With DFT-r2SCAN, we obtain for CsNa2Hg2F7 (I4/mmm, #139) a formation energy of -2.28 eV/atom.

With DFT-r2SCAN, we obtain for Ba2LaPt (P4/nmm, #129) a formation energy of -0.63 eV/atom.

With r2SCAN+rVV10, we obtain for Ba2Pd4PtBi3 (P-4m2, #115) a formation energy of -0.59 eV/atom.

Calculations on CrRuRhGe (F-43m, #216) with DFT-r2SCAN yield a formation energy of -0.30 eV/atom.